Simulation summary

| Compound | Space group | Method | Result | lab value |
|---|---|---|---|---|
| orthorhombic Cs3BiO4 | Imm2, No. 44 | r2SCAN+rVV10 shifted to the HSE06 gap | a-axis refractive index at 589 nm 1.83; nb(589 nm) 1.84; n (E ∥ c, λ = 589 nm) 1.87 | - |
| beta-CsSnI3 | - | r2SCAN+rVV10 shifted to the HSE06 gap | no(589 nm) 3.07; n (E ∥ c, λ = 589 nm) 3.09 | - |
| monoclinic CsAuF3 | C2/m, No. 12 | r2SCAN shifted to the HSE06 gap | refractive index n at 589 nm for polarisation normal to (100) 1.65; nb(589 nm) 3.11; n (E ∥ c, λ = 589 nm) 4.08 | - |
| rhombohedral BiTa3(PO4)6 | R3, No. 146 | r2SCAN shifted to the HSE06 gap | no(589 nm) 1.79; n (E ∥ c, λ = 589 nm) 1.78 | - |
| Y2NiGeO6 | P21/c | r2SCAN+U shifted to the HSE06 gap | refractive index at 589 nm nearly normal to the ab plane 2.00; refractive index at 589 nm for light polarized at 10° to a 2.03; n (λ = 589 nm, E at 9° to b) 2.03 | - |
| trigonal Mg3In2S6 | P3m1, No. 156 | r2SCAN+rVV10 shifted to the HSE06 gap | no(589 nm) 2.43; n (E ∥ c, λ = 589 nm) 2.52 | - |
| orthorhombic V2O5 | Pbam, No. 55 | r2SCAN shifted to the HSE06 gap | a-axis refractive index at 589 nm 2.26; nb(589 nm) 2.54; n (E ∥ c, λ = 589 nm) 2.60 | V2O5 (Pmmn): refractive index 2.42 |
| monoclinic Ca2MnO3(PO4) | Cm, No. 8 | r2SCAN+U shifted to the HSE06 gap | refractive index at 589 nm for light polarized at 23° to a 1.83; nb(589 nm) 1.90; refractive index (589 nm, 34° from c) 1.91 | - |
| tetragonal CaAgF4 | I4/mcm, No. 140 | r2SCAN shifted to the HSE06 gap | no(589 nm) 1.64; n (E ∥ c, λ = 589 nm) 1.78 | - |
| tetragonal Zr2Pd2GaBi | I-42d, No. 122 | r2SCAN shifted to the HSE06 gap | no(589 nm) 5.13; n (E ∥ c, λ = 589 nm) 5.71 | - |
| Rb2Er2HfTe6 | C2/m | r2SCAN+rVV10 shifted to the HSE06 gap | RI (λ = 589 nm, ⊥ ab plane) 2.68; a-axis refractive index at 589 nm 3.50; nb(589 nm) 3.56 | - |
| Rb2U3ZrO12 | R-3m | r2SCAN shifted to the HSE06 gap | no(589 nm) 2.01; n (E ∥ c, λ = 589 nm) 2.00 | - |
| AuIn5Se8 | C2 | r2SCAN+rVV10 shifted to the HSE06 gap | refractive index at 589 nm for light polarized at 45° to a 3.11; refractive index (589 nm, 44° from c) 3.15; nb(589 nm) 3.19 | - |
| monoclinic Rb2U3MoO12 | C2/m, No. 12 | r2SCAN+U shifted to the HSE06 gap | refractive index (589 nm, 43° from c) 2.21; nb(589 nm) 2.33; refractive index at 589 nm for light polarized at 11° to a 2.64 | - |
| triclinic Y4Zr3O12 | P-1, No. 2 | r2SCAN shifted to the HSE06 gap | refractive index (589 nm, 42° from c) 1.99; refractive index at 589 nm for light polarized at 45° to a 2.02; n (λ = 589 nm, E at 43° to b) 2.04 | - |
| triclinic MgV2O2F6 | P1, No. 1 | r2SCAN+U shifted to the HSE06 gap | refractive index at 589 nm nearly normal to the ab plane 1.54; n (λ = 589 nm, E at 4° to b) 1.79; refractive index at 589 nm for light polarized at 6° to a 1.93 | - |